FrLiHgTeSe (C2221) by vdW-DF-cx → calculated band gap 0.70 eV
HfZr3O8 (P1) by r2SCAN → calculated band gap 4.43 eV
ZnSc2InN (P4/mmm), at the lattice parameters of MgSc2InN by HSE06 → calculated band gap 0.00 eV
RbCd3ZnPAs2 (Pmm2), at the lattice parameters of RbMg3ZnPAs2 by r2SCANh → calculated band gap 1.03 eV